Calculated properties

| Formula | Symmetry | System | Method | Remark | Result |
|---|---|---|---|---|---|
| gaseous Mg(EtCp)(OH) | - | name: (ethylcyclopentadienyl)(hydroxo)magnesium | ωB97M-V//ωB97X-D3(BJ) | not checked against measurements | IP_vert 8.50 eV; adiabatic ionization energy 8.11 eV |
| H-saturated Ge(110) (one H bonded to each top Ge atom) after 2.9 HCl per nm² have been adsorbed | - | reaction HCl(g) → HCl(surface, split or whole), 1.36 nm² cell | HSE06//r2SCAN+rVV10 | r2SCAN+rVV10 missed its lab check on metals; a rebuilt layer, which a real surface needn't reach | average ΔE of reaction over the coverage range from zero to the present coverage -0.07 eV; ΔE_r averaged over the coverage interval starting at 2.2 nm⁻² and ending at this coverage 0.16 eV |
| F diffusion into the Pd(111) surface | - | the most weakly bound atom of an adsorbed layer of 5.0 F atoms/nm² (3 per cell), with the others left on the surface, from its most stable site on the surface to that 2.15 to 4.3 Å deep | RPBE + harmonic transition-state theory on rescaled rev-vdW-DF2 geometries and vibrations | not checked against measurements; the saddle leads to a state with a displaced host atom | log₁₀[k(200 °C)/s⁻¹] -18.6; log₁₀[k(300 °C)/s⁻¹] -13.2; log₁₀[k(400 °C)/s⁻¹] -9.4 |
| gaseous HfF(OH)3 | - | name: fluorotrihydroxohafnium | G0W0@ωB97X-D3(BJ)//ωB97X-D3(BJ) | not checked against measurements | binding energy of occupied level 1, counted from the highest, with levels of like energy grouped 11.7 eV; binding energy of occupied level 2, counted from the highest, with levels of like energy grouped 12.0 eV; binding energy of occupied level 3, counted from the highest, with levels of like energy grouped 12.2 eV; binding energy of occupied level 4, counted from the highest, with levels of like energy grouped 12.7 eV; binding energy of occupied level 5, counted from the highest, with levels of like energy grouped 14.3 eV; binding energy of occupied level 6, counted from the highest, with levels of like energy grouped 14.8 eV |
| monoclinic HfO2 | - | tungsten–vacancy defect pair (W_Hf–v_O), charge -2, spin 1, on the O site with 3 Hf at a mean 2.08 Å, about C1 symmetry, nucleus: Hf with 6 O at 2.07 to 2.40 Å and 1 W at 2.77 Å, 2.77 Å from the atom with the most spin | DD-PBE0 on HSE06 geometries | the ground state is unsure | Voronoi spin population of the atom 0.111 electrons |
| bare GaAs(110) surface | - | C atom (bonded to 3 H and Ga; C-Ga 2.01 Å; one of 2 alike) of intact adsorbed GaMe3, coverage 0.74 per nm² | PBEsol ΔSCF on r2SCAN+rVV10 geometries | not checked against measurements; at best metastable, as a reacted form is lower | C 1s XPS chemical shift vs. gas-phase Ga(CH3)3 (C bonded to 3 H and Ga) -1.51 eV |
| molybdenite (MoS2) | P63/mmc | carbon–carbon defect pair (C_S–C_S), 2H polytype, at the measured lattice, charge -1, D3h symmetry, local vibrational mode: the 2nd highest of 5, shared by the defect's C and C, 2-fold degenerate | RPBE | - | harmonic vibrational frequency 684 1/cm |
| PtSSe (Se-Pt-S from the bottom) on PtS2 bilayer in AbC BcA stacking | - | sites lettered from the bottom, anions in capitals, strained to a common lattice | r2SCAN+rVV10 | not checked against measurements | total energy referenced to the AbC AbC stacking order 9.44 meV per unit cell; distance from the top atomic plane of the lower layer to the bottom atomic plane of the upper layer 3.130 Å; out-of-plane potential difference (top minus bottom, in vacuum) -592.3 mV; frequency of the shearing vibration between rigid layers 14.2 1/cm; layer-breathing phonon frequency with the layers treated as rigid 28.4 1/cm; net electron gain of the top layer from the bottom layer -4.13 ×10¹² cm⁻² |